With DFT (PBEsol), we obtain for CaTiO₃ in the perovskite structure with 4 Y and 4 Al substituting for Ca and Ti, respectively, per 8 f.u. (one quasi-random realization, no residual stress) (remark: not checked against measurements; the perovskite cell's tilts and polarity may come from its cation order) an excess energy over a mechanical mixture of 0.5 perovskite CaTiO₃ and 0.5 perovskite YAlO₃ of 58.4 meV per formula unit.